Calculated properties

When Ag2CaSnCl6 in R3, rhombohedral (fixed Ag2PbSnCl6 cell) is calculated with HSE06, the calculated smallest direct gap is 4.530 eV.

We ran DD-r²SCANH on KAgCaSeS in P-1, triclinic and found that its calculated smallest direct gap is 4.478 eV.

When ordered K0.5Na0.5PbBr3 in R3, rhombohedral is calculated with LC-ωPBE, the calculated smallest direct gap is 7.956 eV.

When CaYNO in P4/mmm is calculated with LDA, the calculated smallest direct gap is 0.644 eV.

When CaB2TiO6 in R-3c, rhombohedral (fixed CaB2HfO6 cell) is calculated with HISS+SOC, the calculated smallest direct gap is 5.747 eV.

We ran HSE06 on AsNO in Cc (on the lattice of PNO) and found that its calculated smallest direct gap is 5.251 eV.

We ran MS-PBEl on ordered Mg0.2Cd0.8S0.4Se0.6 in R3m, rhombohedral and found that its calculated smallest direct gap is 1.223 eV.

We ran CAM-B3LYP on CdHgZn5O7 in R3m, rhombohedral and found that its calculated smallest direct gap is 3.863 eV.

When PbCdSn2Se4 in C2/m, monoclinic ((010) biaxial strain, ε = -1.5%) is calculated with DSH+SOC, the calculated smallest direct gap is 0.631 eV.

When lutetium tantalate in Cmc21, orthorhombic is calculated with HSEsol, the calculated smallest direct gap is 5.462 eV and the reciprocal of the direction-averaged inverse hole effective mass is 1.764 m0.

When YAP (yttrium orthoaluminate) (9 GPa) is calculated with WC, the calculated smallest direct gap is 5.616 eV.

We ran rev-vdW-DF2 on AlB3N4 in Pm, monoclinic (ε_[001] = -1%, uniaxial) and found that its calculated smallest direct gap is 3.680 eV.